Computed values

According to DFT-r2SCAN, CdCuNaS₂ in P3m1, trigonal has a lattice constant a of 3.957 Å and a lattice constant c of 7.385 Å. At the MEAM (force field) level, Fe₂MnNi₂ in P4/mmm, tetragonal (remark: doubtful: it relaxed to a cell whose proportions differ from the given one's by over 8%) shows a lowest optical phonon at the zone centre (negative if imaginary) of 48.76 cm⁻¹. At the DFT-r2SCAN level, the (10-10) surface of GaAl2C in P63/mmc (5.3 Å film) shows a surface energy of 1.29 J/m2. At the OFR2 level, Sr2Ag2ZrSe2S3 in C2/m (remark: doubtful: it includes the strain energy of another functional's geometry) shows an energy of mixing from Sr2Ag2ZrS5 and Sr2Ag2ZrSe5 in the C2/m structure of 8.981 meV/atom. According to DFT-r2SCAN, a (100)-oriented FeNiPd surface in I4mm, tetragonal (slab thickness = 6.5 Å) has a magnetic moment of 1.42 μB/atom. At the DFT-PBEsol level, Cl substituting for Se (site 3 of 7) in Zn8SSe7 in P3m1 (1 in 21) shows a substitution energy of 1.27 eV. At the DFT-HSE06 level, an Ag dopant on a Ti site (Ag_Ti) in Pd₃Ti₂ in C2/m, monoclinic (1 in every 12 substituted) (remark: doubtful: it includes the strain energy of another functional's geometry) shows a substitution energy of 0.84 eV. According to HISS, AsGaIn₂P₂ in Cm, monoclinic has a computed widest gap near the Fermi level of 1.685 eV and a computed gap between filled and empty levels of 1.685 eV. At the optPBE-vdW level, CN₃Nb₄Ta₄ in P3m1, trigonal shows a density of states within about 0.4 eV of the Fermi level of 0.428 states/eV per atom. According to DFT-PBEsol, a S dopant on a Te site (S_Te) in PdTe₂ in P3̄m1, trigonal (1 in every 36 substituted) has a substitution energy of 0.35 eV. At the DFT-r2SCAN level, O₉PbSr₃Zr₂ in P3̄m1, trigonal shows an electron effective mass of 0.65 m_e. At the DFT-HSE06 level, a neutral Si antisite on the Zn site (Si_Zn) (next to 8 Sc and 6 Zn) in Sc₄SiZn₃ in R3̄m, rhombohedral (relative to the pure elements, supercell of 32 atoms) (remark: doubtful: it includes the strain energy of another functional's geometry) shows a formation energy of -0.52 eV.